Computed values

Within r2SCAN, substitutional S on the As site (SAs) (8-fold site) in As3CsMg4 (space group P4/mmm) (1 in 12) is found to have a ΔE_sub of 0.4 eV.
Pb substituting for Al in HfTi3Al2 (space group P-3m1) (1 in 12) was studied in HSE06, where its ΔE_sub equals 0.7 eV.
Substitutional S on the N site (S_N) (site 3 of 3) in C2N3Ti4V (space group R3m) (1 in 12) was studied in LDA (remark: doubtful: it includes the strain energy of another functional's geometry), where its ΔE_sub equals 2.2 eV.
Within r2SCAN+SOC, substitutional In on the Sc site (InSc) in scandium monotelluride (space group P6_3/mmc) (1 in 16) (remark: doubtful: it includes the strain energy of another functional's geometry) is found to have a ΔE_sub of 2.2 eV.
Within SOGGA11, Ag substituting for W in SrWO4 (space group C2/c) (1 in 4) (remark: doubtful: it includes the strain energy of another functional's geometry) is found to have a ΔE_sub of 14.0 eV.
Substitutional In on the Au site (InAu) in AuNi2Sn4 (space group R-3m) (1 in 4) was studied in r2SCAN (remark: doubtful), where its ΔE_sub equals 0.5 eV.
Within SCAN, O substituting for N in CaNiCN (space group P4/nmm) (1 in 8) (remark: doubtful: it includes the strain energy of another functional's geometry) is found to have a ΔE_sub of -2.1 eV.
Within r2SCAN+D3(BJ)-ATM+SOC, substitutional Ga on the Al site (GaAl) (next to 6 Al, 2 Pt and 6 Ru) in Al4PtRu3 (space group Pmmm) (1 in 16) (remark: doubtful: it includes the strain energy of another functional's geometry) is found to have a ΔE_sub of 0.8 eV.
Substitutional Ir on the Ru site (IrRu) in O6Ru2Zn (space group P4_2/mnm) (1 in 8) was studied in r2SCAN (remark: doubtful), where its ΔE_sub equals 0.7 eV.
Substitutional Pd on the W site (PdW) in barium tungstate (space group C2/c) (1 in 4) was studied in PBEsol, where its ΔE_sub equals 11.4 eV.
Within r2SCAN+SOC, substitutional I on the S site (IS) in titanium monosulfide (space group P-6m2) (1 in 27) is found to have a ΔE_sub of 4.0 eV.
Substitutional Pd on the Ta site (PdTa) in cubic tantalum carbide (1 in 16) was studied in r2SCAN (remark: doubtful), where its ΔE_sub equals 5.1 eV.
Within PET-MAD-S 1.6 (machine-learned potential), Mg substituting for Ag in IrAgCu6 (space group P4/mmm) (1 in 4) is found to have a ΔE_sub of -0.5 eV.
Substitutional Lu on the Hf site (LuHf) in ordered Hf0.5Ti0.5Te2 (space group P2/m) (1 in 4) was studied in r2SCAN+D3(BJ), where its ΔE_sub equals -0.7 eV.
Within r2SCAN, Ni at a substitutional site (NiRh) in rhodium (space group Fm-3m) (1 in 27) is found to have a ΔE_sub of 0.4 eV.
Within rev-vdW-DF2, I substituting for Se (site 1 of 2) in Pb7S2Se3Te2 (space group P-1) (1 in 6) (remark: doubtful: it includes the strain energy of another functional's geometry) is found to have a ΔE_sub of 0.3 eV.